DFT results

- hexagonal La₂O₃ in P3̄m1, trigonal, yttrium on the lanthanum site next to aluminum on the lanthanum site, charge -1, spin 1/2, about Cs symmetry, nucleus: La with 7 O at 2.34 to 2.74 Å, 6.64 Å from the atom with the most spin, mean of 2 alike: HSE (remark: the isotropic part lacks core polarization) principal ¹³⁹La hyperfine value (smallest in size) 14.2 MHz, principal ¹³⁹La hyperfine value (middle in size) 14.7 MHz, principal ¹³⁹La hyperfine value (largest in size) 15.1 MHz